We ran r²SCAN+rVV10 on TiF<sub>4</sub> adsorbed on hydroxylated α-Al<sub>2</sub>O<sub>3</sub>(0001) with 15.3 × 10¹⁴ bridging OH per cm² (coverage 0.73 per nm², intact) (remark: not checked against measurements) and found that its adsorption energy (negative if bound) is -1.26 eV.
When acetic acid adsorbed on amorphous SiO2 with 4.1 F per nm² (coverage 0.69 per nm², intact) is calculated with r²SCAN+rVV10 (remark: not checked against measurements; one small patch, and a learned potential made the glass; the surface is metastable, as it has a lower form), the adsorption energy (negative if bound) is -0.67 eV.
When NEt3 adsorbed on amorphous HfO2 with 6.7 OH per nm² (coverage 0.84 per nm², intact) is calculated with ωB97M-V//r²SCAN+rVV10 (remark: not checked against measurements; one small patch, and a learned potential made the glass), the adsorption energy (negative if bound) is -1.24 eV.
When CH3I adsorbed on Mo(111) is calculated with r²SCAN+rVV10//rev-vdW-DF2 (remark: the same calculation in rev-vdW-DF2 missed its lab check), the adsorption energy (negative if bound) is -1.33 eV and the formation energy (against CH4(g), HI(g) and H2(g)) is -0.60 eV.
When CO<sub>2</sub> on the 0.25 ML hcp-O (2×2) precovered Ru(0001) surface (coverage 0.99 per nm², intact) is calculated with vdW-DF2 (remark: not checked against measurements), the adsorption energy (negative if bound) is -0.27 eV.
We ran r²SCAN+rVV10 on HCOOH/Si(100)-(2×1) with OH and H on opposite ends of each dimer and every OH on the same side of the row (coverage 0.85 per nm², intact) (remark: not checked against measurements; at best metastable, as a reacted form is lower in r2SCAN+rVV10) and found that its adsorption energy (negative if bound) is -0.73 eV.
We ran ωB97M-V//r²SCAN+rVV10 on atomic O adsorbed on Ge(111), with one H on each top Ge atom (coverage 0.80 per nm²) (remark: not checked against measurements; at best metastable, as a reacted form is lower in r2SCAN+rVV10; a bond of the surface opens) and found that its adsorption energy (negative if bound) is -4.54 eV and its adsorption energy (against half a free O2 molecule) is -1.86 eV.
When octafluorocyclobutane adsorbed on hydroxylated anatase TiO2(001), with 4.7 terminal OH per nm² (coverage 0.78 per nm², intact) is calculated with r²SCAN+rVV10 (remark: not checked against measurements; the real surface's reconstruction is left out), the adsorption energy (negative if bound) is -0.48 eV.